First-principles data

Within r2SCAN meta-GGA, Nb2VN3 (P-6m2) (+3.6% biaxial strain in the (0001) plane) is found to have a strain normal to the (0001) plane of -1.056 %.
Within DFT (PBEsol), Cd2InGa3O8 (R-3m, rhombohedral) ((0001) biaxial strain, ε = +2.4%) is found to have a strain normal to the (0001) plane of -1.779 %.
In2Ga6Se5S3 (P3m1, trigonal) ((0001) biaxial strain, ε = -1.5%) was studied in r2SCAN+D3(BJ), where its strain normal to the (0001) plane equals 0.768 %.
WMoSe4 (P-3m1, trigonal) ((0001) biaxial strain, ε = +0.5%) was studied in PBE+D3(BJ), where its strain normal to the (0001) plane equals -0.197 %.
Zr2MoN3 (P-3m1, trigonal) ((0001) biaxial strain, ε = -2%) was studied in DFT (PBEsol), where its strain normal to the (0001) plane equals 2.359 %.
Within r2SCAN meta-GGA, LaYH6O6 (P-6, hexagonal) ((0001) biaxial strain, ε = -2.4%) is found to have a strain normal to the (0001) plane of 1.837 %.
nitratine (NaNO3) (R-3c) (+0.75% biaxial strain in the (0001) plane) was studied in DFT (PBEsol), where its strain normal to the (0001) plane equals -0.816 %.
Within rVV10, Mn2SbPSe6 (R3, rhombohedral) ((0001) biaxial strain, ε = +2.4%) is found to have a strain normal to the (0001) plane of -2.380 %.